| Formula | Symmetry | Case | Method | Paramagnet's gap by DMFT [eV] | Mass enhancement by DMFT | Electronic heat capacity coefficient γ by DMFT, per formula unit [mJ/(mol K²)] | Paramagnet's largest lasting local moment along one axis by DMFT [μB] | Largest instantaneous local moment along one axis by DMFT [μB] |
|---|---|---|---|---|---|---|---|---|
| NbFeB | P-62m | j: 1.0, double counting: fixed, bands: pbesol, kelvin: 600 | PBEsol+DMFT at 600 K with J = 1 eV and a fixed double counting, paramagnetic | 0.0 | 1.93 | 8.3 | 0.72 | 1.925 |